{"compound": "AlIn₆P₃Sb₄", "space_group": "R3m, rhombohedral", "method": "PET-OMat-S (machine-learned potential)", "lowest optical phonon at the zone centre (negative if imaginary) [cm⁻¹]": 20.95}